[HSE06 on r2SCAN geometries] amorphous InGaZnO4 cooled from the melt at 270 K/ps, O atom (bonded to 2 Ga and 2 Zn; 2.70 Å from the defect) at an O vacancy holding one H (charge +1; as H on metal; the missing O was bonded to 1 In and 3 Zn; nearest metals Zn at 1.9 Å, Zn at 1.9 Å, Zn at 2.3 Å, In at 2.4 Å and Ga at 3.6 Å) (remark: such values missed their lab check; a learned potential made the glass): NQCC C_Q for ¹⁷O = -2.71 MHz